Simulation summary

HSE06//r2SCAN+rVV10 predicts that α-cristobalite SiO2(101) with a single-silanol density of 4.9 nm⁻², after 0.6 nm⁻² of OH were swapped for F (1.63 nm² supercell) has a valence band edge of the slab, referenced to the vacuum level of -9.18 eV and an absolute conduction band edge energy of the slab (vacuum scale) of -1.43 eV.
transition-state theory on rev-vdW-DF2//r2SCAN+rVV10 (no better than guessing on published processes) predicts that the initial uptake of GeCl4 with no inhibitor on bare Si0.5Ge0.5(100), with buckled dimers (p(2×2)) versus amorphous SiO2 with 4.1 OH per nm² (p_precursor = 10 Pa) (remark: this method missed its lab check on sticking probabilities; first steps on ideal surfaces, not a film's selectivity; one patch of a glass that a learned potential made; the reference surface relaxed to a lower form; the slab has a lower form; this approach missed its lab check on selectivity; uptake on SiO2 may be too high) has a log10 of the uptake rate on bare SiGe over that on SiO2 (400 °C) of 5.7, a log10 of the uptake rate on bare SiGe over that on SiO2 (500 °C) of 5.1 and a log10 of the uptake rate on bare SiGe over that on SiO2 (600 °C) of 4.6.
scalar-relativistic r2SCAN gives the Zn–Os pair (neutral atoms, isolated) (state: lowest found, energy reference: free atoms) (remark: not checked against measurements; lacks spin-orbit coupling, which matters here) a two-body interaction energy at 1 Å separation of 163.8 eV, a two-body interaction energy at 1.1 Å separation of 102.1 eV, a two-body interaction energy at 1.2 Å separation of 64.41 eV, a two-body interaction energy at 1.3 Å separation of 41.23 eV, a two-body interaction energy at 1.4 Å separation of 26.49 eV and a two-body interaction energy at 1.5 Å separation of 16.74 eV.
DLPNO-CCSD(T)/CBS//B3LYP-D4 plus ωB97M-V/SMD solvation gives HF-induced Ge–H bond breaking in the SiGe model cluster Ge(SiH3)F2–H in water (1 M etchant, 3 more waters treated explicitly, associative channel) (remark: this method missed its lab check) a ΔG(separated reactants → reactant complex) at 25 °C of 27.1 kJ/mol, a G(TS1) − G(separated reactants) for Ge–F bond formation with H transfer at 25 °C of 32.8 kJ/mol, a Gibbs free energy change for forming the intermediate adduct from the separated reactants at 25 °C of 35.7 kJ/mol, a ΔG_TS2 (Ge-H breaking + H transfer, T = 25 °C, relative to the free reactants) of 134.5 kJ/mol and a relative Gibbs energy of the post-reaction complex (25 °C, separated reactants as zero) of 4.0 kJ/mol.
r2SCAN+rVV10 on rescaled r2SCAN geometries predicts that H trapped at a vacancy of C in TaC (Fm-3m) (remark: not checked against measurements) has a log₁₀(N_vac/N_host) for a trapped H fraction of 0.5 at T = 100 °C of -29.5, a log₁₀(N_vac/N_host) for a trapped H fraction of 0.5 at T = 400 °C of -16.4 and a log₁₀(N_vac/N_host) for a trapped H fraction of 0.5 at T = 800 °C of -10.4.
RPBE at r2SCAN's lattice predicts that arsenic replacing silicon complexed with carbon on the silicon site (As(Si)–C(Si)) in 4H-SiC (4H polytype, charge +1, C1 symmetry, local vibrational mode: the highest of 6 found about its light atoms, mostly of atoms other than the defect's C, in a phonon gap) (remark: its lab check passed, but had no case like this; the defect has a further local mode, which wasn't calculated) has a harmonic vibrational frequency of 715 1/cm.
r2SCAN+rVV10 gives an anti-aligned van der Waals bilayer of SnSe2 with an AbC bottom layer and a CbA top layer (ε_biaxial = -2%, registry given bottom first, anions in caps) (remark: not checked against measurements) a relative stacking energy (AbC AcB set to zero) of 78.89 meV per unit cell and a vdW gap d_vdW (atomic plane to atomic plane) of 3.882 Å.
r2SCAN+rVV10 predicts that the P21/c monoclinic phase of Hf0.5Zr0.5O2 with Al dopants on 6.25% of cation sites and Ta co-dopants on 6.25% (epitaxially strained to the (001) plane of the polar phase at +2% biaxial strain, in its own lowest-energy orientation, single Hf14Zr14Al2Ta2O64 SQS) has a Ta effective coordination number of 6.6, an average first-shell bond length of Ta of 2.038 Å, an O effective coordination number of 3.3 and an average first-shell bond length of O of 2.109 Å.
r2SCAN predicts that an O atom (bonded to 2 Ga and 1 Zn at 1.82 to 1.96 Å) in amorphous 1:4:1 indium-gallium-zinc oxide (sample 1, generated by quenching, no defect introduced) (remark: such values missed their lab check; a learned potential made the glass) has a nuclear quadrupole coupling constant C_Q of ¹⁷O of 5.40 MHz and an EFG tensor asymmetry of 0.17.
PBE0-D3(BJ) on r2SCAN+rVV10 geometries predicts that the reaction Si-C + CH3OH → Si-OCH3 + H-C of one molecule with one Si-C bond in amorphous SiCN:H with a hydrogen content of 39 at.% (simulation cell Si36N22C28H54) (for one representative 1.87 Å Si–C bond, attacked Si coordinated by 1 N and 3 C, leaving C by 2 H and 2 Si, at 105°, 113° and 117° to the breaking bond) (remark: the same calculation in r2SCAN+rVV10 missed its lab check on reaction energies; the glass is a bond-switching model) has an overall reaction energy from the free gas molecule and guest-free glass to the product (negative if downhill) of 0.15 eV.
HSE06 predicts that an N vacancy near the interface of SiO2 on Si3N4 (3.1 Å into the amorphous Si3N4 from interface 1, at a site bonded to 3 Si) (remark: one site in one model; not converged with the cell's size; this method missed its lab check) has a defect level (-1/-3) above E_V of a-Si3N4 of 3.38 eV, a separation between the amorphous Si3N4 conduction-band edge and the -1/-3 trap level, E_C − E_t of 1.06 eV, a defect level (-1/-3) above E_V of a-SiO2 of 5.80 eV and a separation between the amorphous SiO2 conduction-band edge and the -1/-3 trap level, E_C − E_t of 1.68 eV.
HSE06 (partly with r2SCAN force constants) + T-matrix and Boltzmann transport gives interstitial Si in diamond-cubic Ge (Fd-3m) (neutral) (remark: the same calculation in r2SCAN missed its lab check; from a small supercell, whose images affect the defect strongly) a defect concentration for a 10% reduction in lattice thermal conductivity at 300 K of 8.1e+18 per cm³ and a defect concentration for a 50% reduction in lattice thermal conductivity at 300 K of 1.4e+20 per cm³.
PBEsol predicts that a rutile TiO2/GeO2 (100) superlattice (alternating 7 and 1 cation planes, zero stress, space group P2/m, ideal rutile axes) (remark: the same calculation in r2SCAN+rVV10 missed its lab check; undoped rutile TiO2 comes out much too soft) has a soft-mode frequency along the a axis of 117 1/cm, a soft phonon frequency for polarization along b of 128 1/cm, a soft-mode frequency along the c axis of 51 1/cm, a fractional soft-mode contribution to ε_ion along a of 0.11, a relative weight of the soft mode in the phonon part of the permittivity (E ∥ b) of 0.47 and a fraction of the c-axis ionic permittivity due to the soft mode of 0.32.
DLPNO-CCSD(T)/CBS//B3LYP-D4 plus ωB97M-V/SMD solvation with no outer waters and a literature proton hydration energy predicts that the reaction [HfCl2(OH)2(H2O)2] + Cl⁻ + H⁺ ⇌ [HfCl3(OH)(H2O)2] + H2O in aqueous solution (remark: not checked against measurements, and ωB97M-V/SMD's mean absolute error on binding constants is 8.1 log units) has a decimal logarithm of the equilibrium constant K at 25 °C of 7.1.
rev-vdW-DF2 gives the C in-diffusion saddle point for the Al termination of RuAl(100) (θ_C = 1.4 atoms/nm², between the lowest energy minima in the depth ranges 0–2.15 Å and 2.15–4.3 Å) a h_C above the clean-surface top atomic plane of -1.63 Å, a shortest d(C–Ru) of 1.86 Å, a shortest d(C–Al) of 1.91 Å and a C Bader charge of -1.18 e.
DD-RSH-CAM predicts that phosphorus replacing aluminum (P(Al)) in AlAs has a shortest P–As separation, defect charge -1 of 2.39 Å and a displacement of P from the lattice site in charge state -1 of 1.15 Å.
scalar-relativistic r2SCAN predicts that an isolated pair of neutral Na and Cr atoms (lowest electronic state found, spin-unrestricted) has a N↑ − N↓ at 0.45 Å separation of 1, a N↑ − N↓ at 0.5 Å separation of 3, a N↑ − N↓ at 0.6 Å separation of 3, a N↑ − N↓ at 0.7 Å separation of 3, a N↑ − N↓ at 0.8 Å separation of 1 and a N↑ − N↓ at 0.9 Å separation of 3.
r2SCAN predicts that the Σ21 (4-21)[11-2] symmetric tilt grain boundary in rock-salt ZrN has a shortest distance between two nitrogen atoms of 2.96 Å, a minimum N–Zr interatomic distance of 2.14 Å and a shortest distance between two zirconium atoms of 3.01 Å.
PBEsol gives a 3-atom Ag cluster on a free monolayer of MoS2, with one top S in 16 missing (unreacted with the surface) (remark: the same calculation in r2SCAN+rVV10 missed its lab check; the flat form isn't level) an energy of the heaped or upright form less the flat-lying form of -0.06 eV.
ωB97M-V//r2SCAN+rVV10 predicts that the reaction Ti(hfac)4* → Ti vacancy + Ti(hfac)4(g) at a top Ti atom (originally bonded to 4 O and 2 F) on anatase TiO2(101) fluorinated to 10.3 F per nm² (1.16 nm² supercell) (remark: not checked against measurements; crowded by its periodic images) has a desorption energy of the etching product of 2.44 eV.
ωB97M-V with measured sublimation enthalpies and rev-vdW-DF2's formation energy of the solid predicts that the reaction RhF6(g) + 4 [Al(CH3)2Cl]2(g) + 9/2 H2(g) → RhAl(s) + 4 Al(CH3)Cl2(g) + 3 Al(CH3)F2(g) + 9 CH4(g) (remark: this method missed its lab check) has a 298 K reaction enthalpy of -19.94 eV.
HSE06 on r2SCAN geometries gives an O atom (of a hydroxyl; neighbours Ga at 1.96 Å (which has 4 O), Zn at 2.03 Å (4 O), In at 2.48 Å (5 O); H at 0.983 Å; 0.98 Å from the defect) at interstitial H (charge -1; as a hydroxyl; nearest metals Zn at 2.3 Å, Ga at 2.4 Å, Zn at 2.6 Å, Ga at 2.7 Å and Zn at 2.7 Å) in amorphous InGaZnO4 (a-InGaZnO4) (remark: such values missed their lab check; a learned potential made the glass; the structure isn't a minimum in HSE06; it may ionize in a larger cell; metals trap two of the electrons, and in HSE06 such forms are almost never as stable as charge +1; includes a lasting rearrangement of the glass) a nuclear quadrupole coupling constant C_Q of ¹⁷O of -5.14 MHz and an EFG tensor asymmetry of 0.33.
optB88-vdW//r2SCAN+rVV10 predicts that (cyclopentadienyl)tris(dimethylamido)hafnium adsorbed on a full inhibitor layer of bis(dimethylamino)dimethylsilane (bound by SiMe2(NMe2)2 + H* → SiC4H12N* + C2H7N; 1.7 per nm²) on amorphous HfO2 with 6.7 OH per nm² (1.19 nm² cell) (remark: not checked against measurements; one patch of a glass that a learned potential made) has a non-dissociative adsorption energy (negative if bound) of -1.01 eV.
ωB97X-D3(BJ) gives gaseous InMe(NiPr2)⁻ (singlet, anion of: (diisopropylamido)(methyl)indium) a Hirshfeld charge on In of -0.06 e, a methyl ligand charge (Hirshfeld) of -0.40 e and a Hirshfeld charge on the diisopropylamido ligand of -0.55 e.
r2SCAN+rVV10 gives w-AlN:B with B at 8.33% of cation sites, located in every other (0001) cation plane (fully relaxed Al44B4N48 supercell, single-domain) (remark: not checked against measurements) a second-order elastic constant C11 of 421 GPa, a second-order elastic constant C12 of 145 GPa, a second-order elastic constant C13 of 112 GPa, a second-order elastic constant C33 of 399 GPa and a second-order elastic constant C44 of 127 GPa.
RPBE//rev-vdW-DF2 predicts that an adsorbate layer of CN on TaSi2(10-12) with Si termination (supercell area of 1.53 nm²) (remark: not checked against measurements; the surface itself rearranges) has a mean formation energy per adsorbate at 5.2 per nm², referenced to CH4(g), NH3(g) and H2(g) of 2.71 eV.
PBEsol at r2SCAN's lattice predicts that nitrogen in an interstitial position (N(i)) in HfZrO4 (No. 7) (orthorhombic (polar), alternately stacked (001) planes of Hf and Zr, defect charge +1, C1 point symmetry) has a smallest bond length r(N–O) at the defect centre of 1.403 Å.
r2SCAN+rVV10 predicts that a full inhibitor layer of methanethiol (bound by MeSH + OH* → CH3S* + H2O) on a-Al2O3 (7.2 OH/nm²) (surface cell area 1.11 nm², 4.5 molecules nm⁻²) (remark: one patch of a glass that a learned potential made; the full layer is unfavourable at 200 °C and 100 Pa; the slab has a lower form) has a diameter of the largest gap after removing the most weakly bound molecule of 4.3 Å, a fractional coverage based on van der Waals radii of 0.74, a diameter of the largest opening between the molecules of 3.0 Å and an average height of each molecule's highest atom above the surface of 2.1 Å.
HSE06 predicts that O vacancy near the amorphous Al2O3/amorphous SiO2 interface (site in the amorphous Al2O3 film, 2.6 Å off interface 1, CN = 3 (Al)) (remark: one site in one model; one charge is only metastable; the glass itself may hold the carrier; not converged with the cell's size; this method missed its lab check; includes rebonding) has a total mass-weighted displacement, 0/-2 of 14.7 amu^½ Å.
r2SCAN on HSE06 geometries gives a nitrogen-site vacancy complexed with hydrogen in an interstitial position (V(N)–H(i)) in beta-Si3N4 (No. 176) (charge -3, spin 1/2, on the N site with 3 Si at a mean 1.74 Å, about Cs symmetry, nucleus: Si with 1 H at 1.57 Å, 3 N at 1.96 to 2.06 Å and 2 Si at 2.38 Å, with the most spin) (remark: the isotropic part lacks core polarization) a Fermi-contact hyperfine coupling a for silicon-29 of -803 MHz and a ²⁹Si anisotropic HFCC A_aniso (A∥ = A_iso + 2A_aniso) of -8.39 MHz.
LAK on r2SCAN geometries gives an O atom (bonded to 1 In and 2 Ga; 3.30 Å from the defect) at an O vacancy (charge +2; the missing O was bonded to 1 In, 1 Ga and 1 Zn; nearest metals In at 2.4 Å, Zn at 2.4 Å, Ga at 3.2 Å, Ga at 3.3 Å and In at 3.4 Å) in amorphous 1:3:2 indium-gallium-zinc oxide (remark: such values missed their lab check; a learned potential made the glass; includes a lasting rearrangement of the glass) a nuclear quadrupole coupling constant C_Q of ¹⁷O of 5.40 MHz.
rev-vdW-DF2 predicts that the reaction Zn(C2H5)2F* → Zn(C2H5)F* + C2H5* on W(110) has a d(Zn–C) at the transition state for the bond being cleaved of 2.43 Å, a magnitude of the imaginary frequency at the transition state in the rigid-slab approximation of 212 1/cm, a net charge on the adsorbate at the saddle point (Bader partitioning) of -0.83 e and a change in forward activation energy on including zero-point energy of -0.02 eV.